First-principles data

r2SCAN+U predicts that Ca1 Ce1 Ir1 O6 Sr1 (P2_1) has a mean atomic volume of 13.6 Å3/atom.